First-principles data

InGaZnO4 (IGZO) (space group P2/m), magnesium–tungsten complex (Mg(Zn)–W(In)), Ga and Zn ordered in rows, charge +1, spin 1, on the In site with 6 O at a mean 2.19 Å, about C1 symmetry, nucleus: In with 6 O at 2.14 to 2.23 Å, 3.34 Å from the atom with the most spin by r2SCAN on HSE06 geometries (remark: sensitive to the k-mesh) → e²Qq/h of ¹¹⁵In 146 MHz, integrated spin magnetization in the atom's Voronoi volume 0.021 electrons
bixbyite In2O3 (space group Ia-3), Al on In's site next to Al on In's site, charge +1, spin 1/2, on the In site with 6 O at a mean 2.18 Å and the In site with 6 O at a mean 2.19 Å, about C1 symmetry, nucleus: In with 6 O at 2.17 to 2.22 Å, 3.88 Å from the atom with the most spin by HSE06 → e²Qq/h of ¹¹⁵In 177 MHz, asymmetry parameter of the electric-field-gradient (EFG) tensor 0.05, integrated spin magnetization in the atom's Voronoi volume 0.001 electrons, s-projected spin magnetization within the atom's PAW sphere -0.002 electrons, Nd↑ − Nd↓ in the atom's PAW sphere 0.002 electrons